Relaxed structures from a DFT study of these cases:
- a C dangling bond (backed by three Si, a C adatom over a second-layer C) with added H near the interface of nitrided SiO2 on the polar faces of 4H-SiC
- a C dangling bond (backed by three Si, a C adatom over a second-layer C) near the interface of nitrided SiO2 on the polar faces of 4H-SiC

They can include metastable forms and reference structures, such as a clean host or a free molecule. Learned potentials proposed many of the starting structures, and made any amorphous part.

A periodic cell (C83H3N13O62Si122, charge +1, net moment 1 μB), relaxed in r2SCAN:
283
Lattice="11.0972 0 0 -0.4268 11.089 0 -0.4669 -0.38 26.8402" pbc="T T T"
C 7.983 0.698 0.546
C 2.023 2.055 0.716
C 3.283 7.284 0.695
C 0.206 7.944 0.688
C 10.127 2.936 0.799
C 6.339 6.511 0.756
N 5.002 1.374 0.928
C 1.212 5.054 0.868
N 8.372 8.782 0.891
N 5.403 9.563 0.87
N 2.447 10.246 0.946
N 10.54 10.967 0.902
N 7.092 3.604 0.976
N 4.19 4.28 0.978
N 9.247 5.82 1.011
Si 9.725 1.132 1.306
Si 6.678 1.898 1.349
Si 5.025 7.849 1.277
Si 1.991 8.547 1.331
Si 10.043 9.285 1.294
Si 7.101 10.005 1.252
Si 1.574 0.321 1.359
Si 3.754 2.584 1.36
Si 0.761 3.327 1.425
Si 8.774 4.131 1.43
Si 5.839 4.773 1.436
Si 2.941 5.511 1.425
Si 8.046 7.072 1.403
Si 4.136 10.754 1.36
Si -0.161 6.245 1.465
C 9.681 1.13 3.217
C 6.706 1.852 3.246
C 4.991 7.768 3.199
C 1.99 8.493 3.233
C 10.123 9.235 3.214
C 7.126 10.024 3.187
C 1.575 0.375 3.254
C 3.709 2.587 3.263
C 0.742 3.33 3.297
C 8.828 4.083 3.302
C 5.852 4.824 3.307
C 2.879 5.559 3.298
C -0.122 6.283 3.32
C 7.978 7.053 3.282
C 4.139 10.729 3.252
Si 8.834 10.483 3.843
Si 6.274 0.136 3.875
Si 3.284 0.865 3.889
Si 0.297 1.6 3.883
Si 8.404 2.349 3.887
Si 5.422 3.084 3.897
Si 2.451 3.825 3.911
Si 10.544 4.557 3.92
Si 7.554 5.324 3.92
Si 4.58 6.059 3.903
Si 1.588 6.783 3.905
Si 9.688 7.534 3.903
Si 6.696 8.293 3.857
Si 3.708 9.002 3.86
Si 0.719 9.735 3.872
C 6.273 0.134 5.782
C 3.287 0.87 5.791
C 0.297 1.603 5.783
C 8.409 2.347 5.786
C 5.427 3.089 5.793
C 2.444 3.83 5.803
C 10.545 4.565 5.806
C 7.554 5.32 5.806
C 4.576 6.059 5.797
C 1.585 6.787 5.801
C 9.686 7.533 5.796
C 6.692 8.278 5.77
C 3.709 9 5.774
C 0.725 9.734 5.778
C 8.833 10.477 5.757
Si 1.58 0.369 6.395
Si 9.685 1.106 6.389
Si 6.703 1.854 6.411
Si 3.723 2.595 6.408
Si 0.732 3.331 6.401
Si 8.829 4.079 6.402
Si 5.848 4.82 6.417
Si 2.872 5.56 6.411
Si -0.13 6.301 6.406
Si 7.975 7.047 6.413
Si 4.992 7.781 6.412
Si 2.006 8.511 6.417
Si 10.114 9.255 6.406
Si 7.125 9.994 6.4
Si 4.139 10.724 6.407
C 1.583 0.366 8.29
C 9.687 1.102 8.28
C 6.702 1.859 8.306
C 3.727 2.6 8.302
C 0.731 3.335 8.298
C 8.825 4.085 8.285
C 5.845 4.819 8.31
C 2.873 5.56 8.303
C -0.134 6.306 8.294
C 7.978 7.043 8.311
C 4.99 7.775 8.31
C 2.004 8.51 8.321
C 10.116 9.257 8.305
C 7.124 9.991 8.3
C 4.138 10.724 8.31
Si -0.12 -0.111 8.931
Si 7.98 0.624 8.93
Si 4.996 1.36 8.937
Si 2.028 2.081 8.884
Si 10.088 2.835 8.86
Si 7.124 3.589 8.931
Si 4.144 4.326 8.947
Si 1.16 5.093 8.884
Si 9.262 5.806 8.927
Si 6.269 6.545 8.941
Si 0.291 8.024 8.946
Si 8.409 8.77 8.937
Si 5.419 9.492 8.944
Si 3.287 7.28 8.954
Si 2.432 10.232 8.951
C 10.084 2.834 10.733
C -0.11 -0.101 10.842
C 7.984 0.63 10.831
C 4.992 1.362 10.836
C 2.036 2.073 10.782
C 7.132 3.594 10.829
C 1.161 5.101 10.774
C 9.268 5.802 10.835
C 6.273 6.543 10.841
C 8.413 8.778 10.835
C 5.413 9.482 10.848
C 4.147 4.327 10.86
C 3.279 7.27 10.864
C 0.28 8.02 10.859
C 2.426 10.226 10.867
Si 0.717 3.339 11.116
Si 9.701 1.129 11.432
Si 6.699 1.87 11.445
Si 8.85 4.069 11.429
Si 7.984 7.05 11.439
Si 1.589 0.376 11.503
Si 3.718 2.599 11.466
Si 5.866 4.823 11.482
Si 2.855 5.545 11.491
Si -0.129 6.289 11.481
Si 4.987 7.751 11.497
Si 1.986 8.493 11.492
Si 10.114 9.276 11.478
Si 7.117 9.995 11.458
Si 4.142 10.722 11.468
C 0.754 3.317 12.904
C 9.725 1.163 13.332
C 6.691 1.881 13.314
C 8.897 4.048 13.349
C 7.997 7.058 13.305
C 7.111 10.006 13.347
C 3.704 2.603 13.375
C 5.907 4.83 13.398
C 2.833 5.506 13.43
C -0.125 6.26 13.439
C 4.97 7.722 13.421
C 1.971 8.479 13.376
C 10.114 9.31 13.389
C 4.141 10.709 13.359
C 1.601 0.4 13.495
Si 0.352 1.775 13.873
Si 8.408 2.353 13.933
Si 2.272 3.744 13.875
Si -0.414 4.428 13.861
Si 7.658 5.336 13.931
Si 3.687 8.981 13.94
Si 6.259 0.157 13.959
Si 3.344 0.88 14.02
Si 5.439 3.126 14.004
Si 9.669 7.589 13.966
Si 6.698 8.263 13.982
Si 8.801 10.543 13.954
Si 4.562 5.966 14.067
Si 1.574 6.734 14.095
Si 0.72 9.727 14.082
C 0.742 3.292 15.083
O 7.966 5.442 15.54
H 6.714 8.254 15.463
O 3.643 0.971 15.641
O 8.403 2.19 15.569
O 3.489 8.947 15.562
O 8.561 10.741 15.586
N 6.308 0.411 15.699
O 4.552 5.676 15.702
N 9.507 7.773 15.675
N 5.383 3.104 15.759
N 0.738 9.424 15.826
N 1.64 6.794 15.867
Si 7.929 0.754 16.21
H 0.646 3.302 16.175
Si 5.064 1.465 16.311
Si 2.139 8.438 16.309
Si 8.999 6.311 16.44
Si 5.018 4.496 16.748
O 10.38 5.435 16.679
Si -0.623 8.776 16.712
Si 0.621 6.255 17.19
O 6.135 5.175 17.714
O 0.028 7.678 17.727
O 7.923 0.873 17.785
O 3.918 3.929 17.836
O 8.243 6.755 17.764
O 2.594 8.414 17.833
O 9.757 9.69 17.834
O 4.914 1.52 17.923
Si 6.887 6.347 18.537
O 1.164 5.651 18.612
O 5.975 7.678 18.687
O 0.291 0.643 18.824
Si 4 2.591 18.769
O 2.519 1.985 18.968
Si 10.015 10.469 19.228
Si 7.625 0.386 19.293
O 6.032 10.34 19.326
Si 2.476 8.849 19.374
O 2.085 10.417 19.377
Si 1.728 0.734 19.577
Si 5.547 8.834 19.746
O 9.008 -0.241 19.799
O 7.44 5.805 19.944
Si 0.687 6.368 20.038
O 3.958 8.765 19.997
O 7.412 1.736 20.147
O 10.146 6.209 20.119
O 1.435 7.829 20.097
O 4.629 2.815 20.227
O -0.372 9.802 20.561
Si 8.81 5.516 20.763
O 8.931 3.889 20.874
O 6.241 8.441 21.143
O 1.418 0.857 21.175
Si 7.921 2.708 21.354
O 1.198 5.642 21.396
Si 5.129 2.617 21.752
Si 0.211 10.665 21.834
O 6.55 3.384 21.916
O 5.435 1.07 22.153
O 8.576 6.14 22.225
O 7.591 10.425 22.162
O 8.655 1.833 22.507
Si 6.606 9.201 22.507
O 10.525 0.035 22.775
O 3.983 3.118 22.758
O 1.264 9.895 22.797
Si 8.971 0.322 23.005
Si 1.297 5.775 23.002
O 5.302 9.802 23.244
O 2.352 6.915 23.444
Si 5.275 0.231 23.529
Si 7.728 6.609 23.497
O 7.336 8.163 23.46
O 1.83 4.367 23.559
O 6.395 5.704 23.666
O -0.097 6.125 23.733
O 3.715 0.222 23.868
Si 3.185 3.657 24.045
Si 2.035 10.351 24.157
O 8.623 0.005 24.574
O 4.59 7.314 24.71
O 6.136 0.859 24.774
O 4.2 4.675 24.789
Si 5.297 5.857 24.831
O 8.634 6.53 24.814
Si 2.992 7.519 24.791
O 2.571 9.053 24.935
O 1.503 0.124 25.126
O 2.65 2.528 25.075
Si 10.125 6.047 25.092
O -0.057 2.153 25.208
O 8.264 2.364 25.351
Si 7.597 0.86 25.507
O 9.982 4.465 25.464
Si 1.421 1.646 25.676
Si 9.731 2.906 25.816
O 2.519 6.696 26.121
O -0.289 7.14 26.121
O 6.135 5.853 26.21
H 0.789 4.679 26.617

A periodic cell (C83H3N13O62Si122, charge +2), relaxed in r2SCAN:
283
Lattice="11.0972 0 0 -0.4268 11.089 0 -0.4669 -0.38 26.8402" pbc="T T T"
C 7.986 0.7 0.552
C 2.026 2.057 0.722
C 3.285 7.286 0.698
C 0.207 7.946 0.692
C 10.129 2.937 0.805
C 6.342 6.512 0.76
N 5.005 1.376 0.934
C 1.215 5.055 0.874
N 8.374 8.784 0.897
N 5.405 9.565 0.876
N 10.543 10.969 0.909
N 7.095 3.606 0.984
N 4.193 4.282 0.985
N 9.25 5.821 1.019
N 2.449 10.248 0.952
Si 9.728 1.134 1.309
Si 5.027 7.85 1.276
Si 1.993 8.549 1.332
Si 10.046 9.286 1.297
Si 7.104 10.007 1.252
Si 1.576 0.323 1.361
Si 6.681 1.9 1.353
Si 3.756 2.586 1.363
Si 0.763 3.328 1.429
Si 8.777 4.132 1.433
Si 5.842 4.775 1.439
Si 2.944 5.513 1.429
Si 8.049 7.073 1.405
Si 4.138 10.757 1.361
Si -0.158 6.246 1.468
C 9.684 1.133 3.224
C 4.994 7.769 3.203
C 1.991 8.495 3.238
C 10.125 9.237 3.221
C 7.129 10.027 3.193
C 1.577 0.378 3.26
C 6.709 1.855 3.253
C 3.711 2.59 3.269
C 0.745 3.331 3.305
C 8.832 4.085 3.31
C 5.856 4.825 3.314
C 2.881 5.561 3.305
C -0.119 6.284 3.327
C 7.981 7.053 3.288
C 4.141 10.732 3.256
Si 8.838 10.487 3.845
Si 6.276 0.138 3.874
Si 3.286 0.868 3.89
Si 0.299 1.603 3.887
Si 8.407 2.351 3.89
Si 5.424 3.087 3.9
Si 2.452 3.826 3.915
Si 10.547 4.558 3.925
Si 7.558 5.324 3.923
Si 4.582 6.06 3.905
Si 1.591 6.784 3.907
Si 9.691 7.535 3.905
Si 6.7 8.295 3.854
Si 3.711 9.004 3.857
Si 0.722 9.739 3.872
C 6.276 0.136 5.785
C 3.29 0.872 5.797
C 0.3 1.608 5.794
C 8.411 2.35 5.796
C 5.427 3.09 5.801
C 2.445 3.831 5.813
C 10.55 4.566 5.818
C 7.56 5.318 5.816
C 4.577 6.059 5.805
C 1.587 6.788 5.808
C 9.692 7.532 5.804
C 6.697 8.279 5.772
C 3.713 9.002 5.775
C 0.728 9.74 5.783
C 8.837 10.482 5.765
Si 1.583 0.375 6.398
Si 9.689 1.114 6.395
Si 6.704 1.858 6.407
Si 3.722 2.596 6.413
Si 0.735 3.334 6.411
Si 8.836 4.078 6.411
Si 5.851 4.821 6.415
Si 2.871 5.56 6.417
Si -0.124 6.299 6.413
Si 7.979 7.047 6.409
Si 4.996 7.782 6.405
Si 2.009 8.513 6.407
Si 10.117 9.257 6.399
Si 7.128 9.995 6.393
Si 4.143 10.727 6.399
C 1.587 0.377 8.305
C 9.69 1.115 8.301
C 6.702 1.863 8.311
C 3.722 2.6 8.316
C 0.736 3.337 8.317
C 8.836 4.081 8.307
C 5.85 4.819 8.316
C 2.869 5.558 8.319
C -0.126 6.301 8.313
C 7.981 7.043 8.314
C 4.994 7.776 8.307
C 2.007 8.513 8.315
C 10.118 9.258 8.304
C 7.126 9.992 8.3
C 4.143 10.727 8.311
Si -0.118 -0.112 8.914
Si 7.976 0.625 8.913
Si 4.996 1.364 8.931
Si 2.02 2.097 8.914
Si 10.113 2.846 8.898
Si 7.131 3.591 8.929
Si 4.149 4.327 8.941
Si 1.159 5.077 8.919
Si 9.264 5.807 8.928
Si 6.272 6.546 8.933
Si 3.291 7.284 8.937
Si 0.296 8.026 8.932
Si 8.41 8.77 8.927
Si 5.42 9.493 8.932
Si 2.438 10.232 8.93
C -0.113 -0.104 10.834
C 7.966 0.626 10.821
C 4.991 1.364 10.842
C 2.021 2.096 10.835
C 10.118 2.846 10.803
C 7.139 3.595 10.838
C 1.159 5.084 10.835
C 9.268 5.806 10.841
C 6.273 6.545 10.84
C 3.283 7.282 10.847
C 0.285 8.029 10.847
C 8.412 8.778 10.833
C 5.411 9.483 10.845
C 4.152 4.329 10.861
C 2.439 10.219 10.858
Si 0.735 3.353 11.323
Si 1.606 0.36 11.43
Si 9.673 1.117 11.371
Si 6.697 1.874 11.441
Si 8.851 4.078 11.436
Si 7.981 7.051 11.434
Si 7.111 9.987 11.449
Si 3.727 2.603 11.458
Si 5.87 4.827 11.476
Si 2.872 5.567 11.461
Si -0.132 6.31 11.464
Si 4.988 7.754 11.485
Si 1.989 8.489 11.478
Si 10.112 9.27 11.465
Si 4.149 10.723 11.463
C 0.716 3.22 13.223
C 9.652 1.1 13.298
C 6.696 1.88 13.317
C 7.986 7.059 13.304
C 7.088 9.99 13.342
C 3.725 2.602 13.385
C 8.88 4.057 13.378
C 5.904 4.832 13.398
C 2.855 5.55 13.375
C -0.13 6.31 13.402
C 4.965 7.726 13.415
C 1.975 8.466 13.366
C 10.106 9.305 13.382
C 4.137 10.712 13.359
C 1.624 0.328 13.494
Si 0.275 1.5 13.569
Si 8.396 2.354 13.943
Si 2.431 3.836 13.855
Si 10.592 4.577 13.883
Si 7.633 5.352 13.945
Si 3.684 8.979 13.941
Si 6.256 0.154 13.964
Si 3.358 0.878 14.029
Si 5.465 3.13 14.02
Si 9.648 7.601 13.966
Si 6.683 8.257 13.984
Si 8.763 10.486 13.957
Si 4.575 5.982 14.062
Si 1.576 6.739 14.092
Si 0.716 9.667 14.085
C 0.849 3.721 14.846
O 7.947 5.458 15.549
H 6.699 8.252 15.464
O 3.639 0.983 15.645
O 8.436 2.165 15.568
H 0.627 2.938 15.583
O 3.483 8.943 15.559
O 8.55 10.722 15.579
N 6.306 0.414 15.699
O 4.527 5.66 15.687
N 9.494 7.782 15.671
N 5.395 3.106 15.767
N 0.739 9.408 15.82
N 1.638 6.783 15.857
Si 7.929 0.738 16.222
Si 5.068 1.469 16.325
Si 2.142 8.423 16.318
Si 8.982 6.327 16.453
O 10.363 5.436 16.655
Si -0.627 8.775 16.717
Si 5.014 4.502 16.759
Si 0.614 6.24 17.189
O 6.127 5.197 17.705
O 0.022 7.666 17.714
O 7.92 0.864 17.789
O 3.915 3.923 17.832
O 8.232 6.776 17.771
O 2.596 8.392 17.835
O 9.768 9.696 17.831
O 4.915 1.521 17.929
O 1.151 5.638 18.606
Si 6.876 6.361 18.552
O 5.96 7.686 18.695
O 0.278 0.65 18.829
Si 3.994 2.588 18.781
O 2.515 1.976 18.954
Si 10.013 10.469 19.238
Si 7.616 0.38 19.307
O 6.015 10.345 19.327
O 2.068 10.408 19.347
Si 2.466 8.842 19.377
Si 1.722 0.729 19.575
O 8.997 -0.264 19.794
Si 5.535 8.84 19.761
O 7.436 5.801 19.945
Si 0.679 6.356 20.044
O 3.944 8.768 20.006
O 7.415 1.736 20.148
O 10.139 6.2 20.11
O 1.421 7.82 20.085
O 4.622 2.813 20.233
O -0.369 9.803 20.564
Si 8.806 5.512 20.77
O 8.927 3.887 20.874
O 1.43 0.85 21.173
O 6.235 8.447 21.15
Si 7.917 2.708 21.362
O 1.194 5.638 21.4
Si 5.125 2.618 21.763
Si 0.214 10.666 21.843
O 6.545 3.387 21.913
O 5.434 1.072 22.159
O 8.574 6.142 22.226
O 7.592 10.427 22.164
O 8.649 1.834 22.512
Si 6.606 9.205 22.517
O 10.525 0.044 22.773
O 3.978 3.12 22.763
O 1.264 9.895 22.804
Si 8.97 0.324 23.011
Si 1.296 5.775 23.009
O 5.304 9.805 23.252
O 2.354 6.914 23.447
Si 5.274 0.233 23.538
Si 7.728 6.609 23.503
O 7.339 8.163 23.464
O 1.827 4.366 23.566
O 6.396 5.704 23.67
O -0.098 6.129 23.735
O 3.714 0.222 23.873
Si 3.183 3.659 24.053
Si 2.036 10.35 24.166
O 8.623 0.005 24.578
O 4.592 7.314 24.718
O 6.136 0.863 24.781
O 4.2 4.675 24.795
Si 5.298 5.856 24.837
O 8.634 6.529 24.819
Si 2.993 7.518 24.796
O 2.572 9.052 24.942
O 1.502 0.123 25.134
O 2.651 2.527 25.082
Si 10.127 6.048 25.096
O -0.056 2.152 25.214
O 8.266 2.365 25.356
Si 7.598 0.863 25.511
O 9.986 4.467 25.47
Si 1.422 1.646 25.681
Si 9.733 2.909 25.82
O 2.519 6.695 26.126
O -0.289 7.141 26.127
O 6.138 5.851 26.216
H 0.792 4.679 26.624

A periodic cell (C83H3N13O62Si122, charge +1, net moment 1 μB), relaxed in r2SCAN:
283
Lattice="11.0972 0 0 -0.4268 11.089 0 -0.4669 -0.38 26.8402" pbc="T T T"
C 7.987 0.698 0.552
C 2.027 2.055 0.723
C 3.286 7.283 0.701
C 0.208 7.942 0.694
C 10.13 2.935 0.807
C 6.342 6.509 0.762
N 5.006 1.374 0.935
C 1.216 5.052 0.875
N 8.376 8.78 0.898
N 5.406 9.561 0.876
N 10.544 10.966 0.91
N 7.096 3.603 0.985
N 4.195 4.279 0.985
N 9.251 5.818 1.018
N 2.45 10.245 0.952
Si 9.73 1.131 1.315
Si 5.028 7.847 1.282
Si 1.994 8.546 1.337
Si 10.047 9.283 1.303
Si 7.105 10.003 1.258
Si 1.577 0.321 1.366
Si 6.682 1.898 1.358
Si 3.757 2.584 1.369
Si 0.765 3.326 1.434
Si 8.779 4.13 1.439
Si 5.843 4.772 1.445
Si 2.945 5.509 1.433
Si 8.05 7.07 1.41
Si 4.139 10.754 1.366
Si -0.157 6.243 1.473
C 9.685 1.13 3.225
C 4.995 7.766 3.204
C 1.992 8.492 3.239
C 10.127 9.234 3.223
C 7.131 10.024 3.193
C 1.578 0.375 3.26
C 6.711 1.852 3.254
C 3.712 2.587 3.27
C 0.746 3.328 3.306
C 8.834 4.082 3.311
C 5.857 4.822 3.316
C 2.883 5.557 3.306
C -0.118 6.28 3.328
C 7.983 7.049 3.289
C 4.142 10.729 3.257
Si 6.278 0.135 3.879
Si 3.287 0.865 3.896
Si 0.301 1.6 3.894
Si 8.409 2.348 3.897
Si 5.424 3.083 3.906
Si 2.453 3.823 3.923
Si 10.549 4.555 3.933
Si 7.56 5.32 3.93
Si 4.582 6.056 3.911
Si 1.592 6.78 3.913
Si 9.693 7.531 3.912
Si 6.701 8.291 3.859
Si 3.712 9.001 3.862
Si 0.724 9.736 3.879
Si 8.839 10.484 3.851
C 6.278 0.133 5.784
C 3.291 0.869 5.797
C 0.301 1.605 5.795
C 8.413 2.346 5.797
C 5.426 3.086 5.803
C 2.445 3.827 5.815
C 10.552 4.561 5.821
C 7.562 5.314 5.818
C 4.577 6.055 5.806
C 1.589 6.784 5.809
C 9.695 7.528 5.806
C 6.699 8.275 5.771
C 3.715 8.999 5.774
C 0.73 9.738 5.783
C 8.839 10.48 5.766
Si 1.585 0.373 6.409
Si 9.692 1.112 6.407
Si 6.705 1.854 6.414
Si 3.721 2.592 6.424
Si 0.736 3.329 6.425
Si 8.839 4.073 6.422
Si 5.853 4.816 6.422
Si 2.871 5.555 6.427
Si -0.121 6.294 6.423
Si 7.982 7.043 6.416
Si 4.998 7.778 6.409
Si 2.011 8.51 6.412
Si 10.12 9.254 6.406
Si 7.13 9.992 6.398
Si 4.145 10.724 6.405
C 1.589 0.375 8.306
C 9.693 1.113 8.304
C 6.703 1.86 8.309
C 3.72 2.596 8.321
C 0.737 3.331 8.321
C 8.841 4.075 8.312
C 5.852 4.814 8.316
C 2.868 5.552 8.323
C -0.122 6.294 8.317
C 7.984 7.039 8.314
C 4.997 7.773 8.304
C 2.01 8.511 8.309
C 10.121 9.256 8.302
C 7.129 9.988 8.295
C 4.144 10.724 8.307
Si -0.115 -0.114 8.93
Si 7.979 0.622 8.921
Si 4.996 1.361 8.936
Si 2.017 2.093 8.94
Si 10.12 2.841 8.922
Si 7.135 3.586 8.937
Si 4.151 4.321 8.949
Si 1.159 5.064 8.94
Si 9.267 5.802 8.935
Si 6.274 6.543 8.937
Si 3.292 7.282 8.938
Si 0.299 8.024 8.935
Si 8.414 8.768 8.93
Si 5.422 9.491 8.933
Si 2.438 10.23 8.939
C -0.108 -0.107 10.832
C 7.971 0.624 10.811
C 4.992 1.362 10.84
C 10.126 2.841 10.82
C 7.144 3.591 10.84
C 9.27 5.802 10.842
C 6.276 6.542 10.838
C 3.287 7.28 10.838
C 0.289 8.028 10.84
C 8.414 8.775 10.83
C 5.413 9.48 10.838
C 2.437 10.22 10.845
C 2.018 2.091 10.853
C 4.156 4.325 10.86
C 1.159 5.067 10.852
Si 9.684 1.109 11.407
Si 6.702 1.866 11.44
Si 0.736 3.33 11.408
Si 8.86 4.071 11.448
Si 7.985 7.049 11.435
Si 7.113 9.99 11.444
Si 1.6 0.356 11.486
Si 3.723 2.599 11.466
Si 5.873 4.822 11.477
Si 2.874 5.567 11.458
Si -0.127 6.311 11.463
Si 4.989 7.753 11.481
Si 1.994 8.492 11.47
Si 10.116 9.275 11.463
Si 4.144 10.719 11.456
C 9.645 1.09 13.27
C 6.696 1.879 13.312
C 0.712 3.203 13.298
C 7.989 7.058 13.303
C 7.084 9.986 13.334
C 1.628 0.314 13.431
C 3.726 2.605 13.389
C 8.886 4.059 13.388
C 5.909 4.831 13.397
C 2.872 5.56 13.357
C -0.132 6.326 13.386
C 4.971 7.726 13.408
C 1.981 8.459 13.357
C 10.107 9.309 13.376
C 4.138 10.711 13.35
Si 0.25 1.47 13.902
Si 8.413 2.333 13.931
Si 2.434 3.854 13.853
Si 10.611 4.588 13.878
Si 7.639 5.348 13.945
Si 3.686 8.979 13.928
Si 8.76 10.503 13.939
Si 6.253 0.152 13.952
Si 3.333 0.866 14.011
Si 5.464 3.125 14.011
Si 4.579 5.984 14.049
Si 9.654 7.609 13.956
Si 6.686 8.259 13.975
Si 1.578 6.734 14.078
Si 0.73 9.684 14.059
C 0.898 3.865 14.882
H 6.698 8.252 15.456
O 3.492 8.937 15.55
O 3.629 0.975 15.632
O 8.419 2.164 15.564
H 0.68 3.095 15.626
O 7.938 5.472 15.554
O 8.532 10.707 15.572
N 6.297 0.408 15.692
O 4.53 5.662 15.68
N 9.501 7.789 15.666
N 5.391 3.102 15.763
N 1.635 6.788 15.849
N 0.748 9.416 15.805
Si 7.924 0.734 16.205
Si 5.055 1.461 16.306
Si 2.143 8.428 16.299
Si 8.974 6.345 16.45
Si 5.011 4.499 16.744
O 10.344 5.452 16.688
Si -0.615 8.789 16.698
Si 0.609 6.252 17.177
O 6.119 5.197 17.704
O 0.031 7.684 17.709
O 7.914 0.857 17.778
O 3.916 3.925 17.831
O 8.211 6.805 17.763
O 2.602 8.395 17.821
O 9.787 9.712 17.821
O 4.9 1.513 17.916
Si 6.864 6.367 18.539
O 1.151 5.651 18.6
O 5.933 7.683 18.701
Si 3.988 2.585 18.764
O 0.249 0.68 18.858
O 2.503 1.986 18.953
Si 10.004 10.475 19.232
Si 7.609 0.373 19.287
O 5.998 10.348 19.321
O 2.038 10.415 19.317
Si 2.452 8.852 19.355
Si 1.709 0.741 19.568
Si 5.514 8.847 19.755
O 8.55 10.797 19.785
O 7.43 5.811 19.935
Si 0.674 6.367 20.029
O 3.923 8.792 20.006
O 7.416 1.726 20.139
O 10.134 6.207 20.106
O 1.413 7.833 20.079
O 4.615 2.798 20.224
O -0.379 9.812 20.565
Si 8.8 5.513 20.754
O 8.92 3.886 20.857
O 6.215 8.457 21.148
O 1.446 0.846 21.175
Si 7.914 2.705 21.345
O 1.188 5.652 21.392
Si 5.122 2.61 21.749
Si 0.213 10.671 21.838
O 6.541 3.384 21.897
O 5.437 1.068 22.159
O 8.57 6.128 22.22
O 7.597 10.424 22.165
O 8.643 1.837 22.505
Si 6.605 9.205 22.512
O 10.527 0.059 22.77
O 3.98 3.115 22.756
O 1.256 9.895 22.807
Si 8.969 0.329 23.007
Si 1.293 5.778 22.999
O 5.312 9.807 23.264
O 2.351 6.914 23.446
O 7.339 8.155 23.45
Si 5.277 0.235 23.541
O 1.828 4.367 23.547
Si 7.728 6.602 23.495
O 6.395 5.698 23.67
O -0.098 6.125 23.735
O 3.714 0.22 23.871
Si 3.181 3.658 24.043
Si 2.034 10.35 24.164
O 8.622 0.011 24.574
O 4.59 7.311 24.71
O 6.136 0.868 24.783
O 4.196 4.675 24.786
Si 5.297 5.854 24.835
O 8.635 6.526 24.811
Si 2.992 7.516 24.795
O 2.572 9.051 24.938
O 1.504 0.124 25.133
O 2.646 2.53 25.074
Si 10.126 6.047 25.097
O -0.056 2.152 25.215
O 8.267 2.366 25.357
Si 7.599 0.864 25.515
O 9.986 4.465 25.469
Si 1.422 1.647 25.683
Si 9.734 2.908 25.825
O 2.522 6.695 26.125
O -0.291 7.14 26.126
O 6.133 5.849 26.215
H 0.793 4.677 26.625
